Calculated properties

formula  symmetry  system  method  remark  surface energy [J/m2]
Co4Pt3  I4/mmm  (100) surface, 5.3 Å film  r2SCAN  doubtful: the cells may differ in a second way, such as a distortion that only some of them made, so their differences needn't come from the stated change  1.91
tetragonal Ga3Ir2Pd  P4/mmm  (110)-oriented surface, 10.3 Å film  WC  doubtful: it includes the strain energy of another functional's geometry  1.56
cubic Cl6KV  F-43m  (110)-oriented surface, 17.0 Å film  PBEsol  -  0.04
tetragonal Hf2MnRh  P4/mmm  (110)-oriented surface, 11.2 Å film  PET-OMat-S (machine-learned potential)  -  2.04
tetragonal FePtSb2Ti2  I-42d  (110)-oriented surface, 6.4 Å film  LDA  doubtful: it includes the strain energy of another functional's geometry  1.97
trigonal C3Si5  P3m1  (11-20)-oriented surface, 7.9 Å film  Tersoff (force field)  -  1.48
Pt2AuGa2  P4/mbm  (100) surface, 3.7 Å film  PBEsol  -  1.56
tetragonal AlPo2Tl  I4/mcm  (101)-oriented surface, 8.1 Å film  PET-MAD-S 1.6 (machine-learned potential)  -  0.37
Pd3AuSn  C2/c  (001) surface, 6.9 Å film  MACE-MPA-0 (machine-learned potential)  -  0.92
FePt5Zn4  P4/mmm  (110) surface, 6.0 Å film  r²SCAN+rVV10  -  2.15
rhombohedral PrTe2Tl  R-3m  (11-20)-oriented surface, 4.5 Å film  PBEsol  -  0.44
rhombohedral AsInSeZn  R3m  (11-20)-oriented surface, 12.5 Å film  HISS  doubtful: it includes the strain energy of another functional's geometry  0.48
monoclinic Br4CaRb2  C2/m  (001)-oriented surface, 8.1 Å film  PBEsol  -  0.16
Hf4IrAu  P4/mmm  (110) surface, 6.8 Å film  MS1  doubtful: it includes the strain energy of another functional's geometry  1.93
tetragonal CaSc4Zn5  P4/mmm  (101)-oriented surface, 9.9 Å film  LDA  doubtful: it includes the strain energy of another functional's geometry  1.57
monoclinic Hf3N4  C2/m  (001)-oriented surface, 5.4 Å film  HSE06  -  1.48